Calculated properties

CoSi2Ti2 (space group No. 12) / DFT (r2SCAN) / density 5.08 g/cm³ / energy above competing phases 23 meV/atom / cohesive energy 5.44 eV/atom / states at Fermi level 0.47 per eV per atom
Al4Fe5Ga (space group No. 123), spin-restricted / DFT (r2SCAN) / volume 11.5 Å³ per atom
OS2Sb2 (space group No. 129) / r²SCAN+D4 / energy of formation -0.62 eV per atom
CdLiO4V (space group No. 63) / r²SCAN+U / shear modulus 38 GPa / Young's modulus 101 GPa
Zr3Ti5N8 (space group R-3m), (01-12) surface / RPBE / adsorption energy of whole N2 in RPBE -0.24 eV
CaCd3O4 (space group No. 65) / hybrid DFT (HSE06) / computed least direct gap 1.59 eV / density 6.95 g/cm³ / energy above competing phases 3 meV/atom
Co4HPt12Si16 (space group No. 6), spin-restricted / DFT (r2SCAN) / density 11.04 g/cm³ / cohesive energy 5.56 eV/atom / states at Fermi level 0.258 per eV per atom
calcite-type BLuO3 / DFT (r2SCAN) / shear modulus 70 GPa / Young's modulus 184 GPa
Na2PdSe2 (space group No. 36) / hybrid DFT (HSE06) / computed least direct gap 2.10 eV / computed band gap with spin-orbit coupling 1.54 eV
mu-Co7Mo6 / DFT (r2SCAN) / energy of formation 0.08 eV per atom
BaGa12O19 (space group No. 186) / hybrid DFT (HSE06) / net moment 0.00 μB per atom
LuRh2Tl (space group Fm-3m), (331) surface / DFT (r2SCAN) / surface energy 1.49 J/m²